Q: What does DFT-r2SCAN give for BaTiOF4 (Pbcm, no. 57)?
A: The rms displacement at 298 K (O, a) is 0.106 Å, the rms displacement at 298 K (O, b) is 0.106 Å, the rms displacement at 298 K (O, c) is 0.090 Å, the rms displacement at 298 K (F, a) is 0.133 Å, the rms displacement at 298 K (F, b) is 0.113 Å and the rms displacement at 298 K (F, c) is 0.127 Å.

Q: What does r2SCAN+U give for FeScIn2O6 (R3)?
A: The rms displacement at 298 K (Fe, c) is 0.068 Å, the rms displacement at 298 K (Fe, perpendicular to c) is 0.063 Å, the rms displacement at 298 K (Sc, c) is 0.067 Å, the rms displacement at 298 K (Sc, perpendicular to c) is 0.064 Å, the rms displacement at 298 K (In, c) is 0.068 Å and the rms displacement at 298 K (In, perpendicular to c) is 0.062 Å.

Task: estimate the r2SCAN+U result for BaCo2Sn2O7 (C2/m, no. 12).
Answer: rms displacement at 298 K (Sn, a) 0.057 Å, rms displacement at 298 K (Sn, b) 0.057 Å, rms displacement at 298 K (Sn, c) 0.052 Å, rms displacement at 298 K (O, a) 0.084 Å, rms displacement at 298 K (O, b) 0.083 Å and rms displacement at 298 K (O, c) 0.085 Å

Q: What does r2SCAN+U give for Mg30NiFeO32 (P4/mmm, no. 123)?
A: The rms displacement at 298 K (Mg, c) is 0.063 Å, the rms displacement at 298 K (Mg, perpendicular to c) is 0.063 Å, the rms displacement at 298 K (Ni, c) is 0.058 Å, the rms displacement at 298 K (Ni, perpendicular to c) is 0.058 Å, the rms displacement at 298 K (Fe, c) is 0.063 Å and the rms displacement at 298 K (Fe, perpendicular to c) is 0.059 Å.

Q: What does DFT-r2SCAN give for K2(HF)4(HF2)F (P2_1/c, no. 14)?
A: The rms displacement at 298 K (F, a) is 0.178 Å, the rms displacement at 298 K (F, b) is 0.198 Å and the rms displacement at 298 K (F, c) is 0.187 Å.

Q: What does DFT-r2SCAN give for GaP3O9 (P21/c)?
A: The rms displacement at 298 K (O, a) is 0.109 Å, the rms displacement at 298 K (O, b) is 0.107 Å and the rms displacement at 298 K (O, c) is 0.106 Å.

Q: What does DFT-r2SCAN give for BaMg2Hf2O7 (I4/mmm, no. 139)?
A: The rms displacement at 298 K (O, c) is 0.084 Å and the rms displacement at 298 K (O, perpendicular to c) is 0.078 Å.

Task: estimate the DFT-r2SCAN result for NiPd2Te2 (Ibam, no. 72).
Answer: rms displacement at 298 K (Te, a) 0.089 Å, rms displacement at 298 K (Te, b) 0.096 Å and rms displacement at 298 K (Te, c) 0.090 Å

Q: What does DFT-r2SCAN give for barium orthogermanate (Ba2GeO4) (P2_1/m, no. 11)?
A: The rms displacement at 298 K (Ba, a) is 0.107 Å, the rms displacement at 298 K (Ba, b) is 0.151 Å, the rms displacement at 298 K (Ba, c) is 0.094 Å, the rms displacement at 298 K (Ge, a) is 0.091 Å, the rms displacement at 298 K (Ge, b) is 0.104 Å and the rms displacement at 298 K (Ge, c) is 0.092 Å.

Task: estimate the DFT-r2SCAN result for BaGaPO (P3m1, no. 156).
Answer: rms displacement at 298 K (O, c) 0.095 Å and rms displacement at 298 K (O, perpendicular to c) 0.120 Å

Task: estimate the DFT-r2SCAN result for Sr2Cu(HSeO3)2(SeO3)2 (P-1).
Answer: rms displacement at 298 K (H, a) 0.160 Å, rms displacement at 298 K (H, b) 0.164 Å, rms displacement at 298 K (H, c) 0.199 Å, rms displacement at 298 K (Se, a) 0.098 Å, rms displacement at 298 K (Se, b) 0.101 Å and rms displacement at 298 K (Se, c) 0.104 Å

Q: What does DFT-r2SCAN give for Sr4AlRuO8 (Cmmm, no. 65)?
A: The rms displacement at 298 K (Sr, a) is 0.078 Å, the rms displacement at 298 K (Sr, b) is 0.066 Å, the rms displacement at 298 K (Sr, c) is 0.078 Å, the rms displacement at 298 K (Al, a) is 0.060 Å, the rms displacement at 298 K (Al, b) is 0.066 Å and the rms displacement at 298 K (Al, c) is 0.060 Å.

Task: estimate the r2SCAN+U result for MnFe3O5 (Cmcm).
Answer: rms displacement at 298 K (Mn, a) 0.078 Å, rms displacement at 298 K (Mn, b) 0.081 Å, rms displacement at 298 K (Mn, c) 0.105 Å, rms displacement at 298 K (Fe, a) 0.068 Å, rms displacement at 298 K (Fe, b) 0.071 Å and rms displacement at 298 K (Fe, c) 0.071 Å

Q: What does DFT-r2SCAN give for Y2ScInS6 (R3, no. 146)?
A: The rms displacement at 298 K (Y, c) is 0.102 Å, the rms displacement at 298 K (Y, perpendicular to c) is 0.096 Å, the rms displacement at 298 K (Sc, c) is 0.096 Å, the rms displacement at 298 K (Sc, perpendicular to c) is 0.093 Å, the rms displacement at 298 K (In, c) is 0.107 Å and the rms displacement at 298 K (In, perpendicular to c) is 0.099 Å.

Q: What does r2SCAN+U give for K2MnNb6Cl18 (R-3)?
A: The rms displacement at 298 K (Cl, c) is 0.118 Å and the rms displacement at 298 K (Cl, perpendicular to c) is 0.118 Å.

Task: estimate the r2SCAN+rVV10 result for Na3Mg2UTe6 (C2/m, no. 12).
Answer: rms displacement at 298 K (Na, a) 0.162 Å, rms displacement at 298 K (Na, b) 0.161 Å, rms displacement at 298 K (Na, c) 0.150 Å, rms displacement at 298 K (Mg, a) 0.134 Å, rms displacement at 298 K (Mg, b) 0.132 Å and rms displacement at 298 K (Mg, c) 0.153 Å

Task: estimate the DFT-r2SCAN result for BiAlTeO6 (P312, no. 149).
Answer: rms displacement at 298 K (Bi, c) 0.073 Å, rms displacement at 298 K (Bi, perpendicular to c) 0.077 Å, rms displacement at 298 K (Al, c) 0.076 Å, rms displacement at 298 K (Al, perpendicular to c) 0.061 Å, rms displacement at 298 K (Te, c) 0.063 Å and rms displacement at 298 K (Te, perpendicular to c) 0.053 Å

Q: What does DFT-r2SCAN give for ScP5 (P21/m)?
A: The rms displacement at 298 K (Sc, a) is 0.088 Å, the rms displacement at 298 K (Sc, b) is 0.078 Å, the rms displacement at 298 K (Sc, c) is 0.077 Å, the rms displacement at 298 K (P, a) is 0.080 Å, the rms displacement at 298 K (P, b) is 0.079 Å and the rms displacement at 298 K (P, c) is 0.079 Å.

Task: estimate the DFT-r2SCAN result for SnIrSe (P2_1/c, no. 14).
Answer: rms displacement at 298 K (Sn, a) 0.068 Å, rms displacement at 298 K (Sn, b) 0.066 Å, rms displacement at 298 K (Sn, c) 0.068 Å, rms displacement at 298 K (Ir, a) 0.057 Å, rms displacement at 298 K (Ir, b) 0.057 Å and rms displacement at 298 K (Ir, c) 0.058 Å

Q: What does DFT-r2SCAN give for RbH2PO2 (Pnma)?
A: The rms displacement at 298 K (P, a) is 0.207 Å, the rms displacement at 298 K (P, b) is 0.171 Å, the rms displacement at 298 K (P, c) is 0.186 Å, the rms displacement at 298 K (O, a) is 0.231 Å, the rms displacement at 298 K (O, b) is 0.159 Å and the rms displacement at 298 K (O, c) is 0.229 Å.

Task: estimate the r2SCAN+rVV10 result for Sr2Ca2SbAsO (I4mm).
Answer: rms displacement at 298 K (As, c) 0.090 Å, rms displacement at 298 K (As, perpendicular to c) 0.093 Å, rms displacement at 298 K (O, c) 0.121 Å and rms displacement at 298 K (O, perpendicular to c) 0.080 Å

Task: estimate the DFT-r2SCAN result for BaSi6N8 (Imm2, no. 44).
Answer: rms displacement at 298 K (Ba, a) 0.086 Å, rms displacement at 298 K (Ba, b) 0.084 Å, rms displacement at 298 K (Ba, c) 0.089 Å, rms displacement at 298 K (Si, a) 0.053 Å, rms displacement at 298 K (Si, b) 0.055 Å and rms displacement at 298 K (Si, c) 0.051 Å

Q: What does r2SCAN+rVV10 give for Cu2HgGeTeSe3 (Cm)?
A: The rms displacement at 298 K (Cu, a) is 0.137 Å, the rms displacement at 298 K (Cu, b) is 0.138 Å, the rms displacement at 298 K (Cu, c) is 0.144 Å, the rms displacement at 298 K (Hg, a) is 0.147 Å, the rms displacement at 298 K (Hg, b) is 0.169 Å and the rms displacement at 298 K (Hg, c) is 0.150 Å.

Q: What does DFT-r2SCAN give for monoclinic aluminum niobate?
A: The rms displacement at 298 K (O, a) is 0.078 Å, the rms displacement at 298 K (O, b) is 0.078 Å and the rms displacement at 298 K (O, c) is 0.080 Å.

Task: estimate the DFT-r2SCAN result for octalithium stannate (Li8SnO6) (R-3, no. 148).
Answer: rms displacement at 298 K (Li, c) 0.106 Å, rms displacement at 298 K (Li, perpendicular to c) 0.107 Å, rms displacement at 298 K (Sn, c) 0.057 Å, rms displacement at 298 K (Sn, perpendicular to c) 0.058 Å, rms displacement at 298 K (O, c) 0.079 Å and rms displacement at 298 K (O, perpendicular to c) 0.078 Å

Task: estimate the DFT-r2SCAN result for K3Zn(NO3)Cl4 (Pnma, no. 62).
Answer: rms displacement at 298 K (K, a) 0.186 Å, rms displacement at 298 K (K, b) 0.170 Å, rms displacement at 298 K (K, c) 0.174 Å, rms displacement at 298 K (Zn, a) 0.162 Å, rms displacement at 298 K (Zn, b) 0.152 Å and rms displacement at 298 K (Zn, c) 0.146 Å

Q: What does DFT-r2SCAN give for kyawthuite (bismuth antimonate)?
A: The rms displacement at 298 K (O, a) is 0.080 Å, the rms displacement at 298 K (O, b) is 0.082 Å and the rms displacement at 298 K (O, c) is 0.078 Å.

Q: What does r2SCAN+rVV10 give for PbZrO3 (R-3)?
A: The rms displacement at 298 K (Pb, c) is 0.110 Å, the rms displacement at 298 K (Pb, perpendicular to c) is 0.096 Å, the rms displacement at 298 K (Zr, c) is 0.128 Å, the rms displacement at 298 K (Zr, perpendicular to c) is 0.071 Å, the rms displacement at 298 K (O, c) is 0.141 Å and the rms displacement at 298 K (O, perpendicular to c) is 0.097 Å.

Task: estimate the DFT-r2SCAN result for BaRh(PO4)2 (C2/m).
Answer: rms displacement at 298 K (P, a) 0.071 Å, rms displacement at 298 K (P, b) 0.066 Å, rms displacement at 298 K (P, c) 0.073 Å, rms displacement at 298 K (O, a) 0.100 Å, rms displacement at 298 K (O, b) 0.101 Å and rms displacement at 298 K (O, c) 0.093 Å

Q: What does DFT-r2SCAN give for MgSnTeO6 (P-31c, no. 163)?
A: The rms displacement at 298 K (Mg, c) is 0.082 Å, the rms displacement at 298 K (Mg, perpendicular to c) is 0.083 Å, the rms displacement at 298 K (Sn, c) is 0.080 Å, the rms displacement at 298 K (Sn, perpendicular to c) is 0.056 Å, the rms displacement at 298 K (Te, c) is 0.063 Å and the rms displacement at 298 K (Te, perpendicular to c) is 0.053 Å.

Task: estimate the DFT-r2SCAN result for K3ScSb2O6 (P-3m1, no. 164).
Answer: rms displacement at 298 K (K, c) 0.106 Å, rms displacement at 298 K (K, perpendicular to c) 0.116 Å, rms displacement at 298 K (Sc, c) 0.088 Å, rms displacement at 298 K (Sc, perpendicular to c) 0.073 Å, rms displacement at 298 K (Sb, c) 0.078 Å and rms displacement at 298 K (Sb, perpendicular to c) 0.077 Å

Q: What does DFT-r2SCAN give for BaGe4O9 (P321)?
A: The rms displacement at 298 K (Ba, c) is 0.117 Å, the rms displacement at 298 K (Ba, perpendicular to c) is 0.089 Å, the rms displacement at 298 K (Ge, c) is 0.065 Å, the rms displacement at 298 K (Ge, perpendicular to c) is 0.069 Å, the rms displacement at 298 K (O, c) is 0.091 Å and the rms displacement at 298 K (O, perpendicular to c) is 0.088 Å.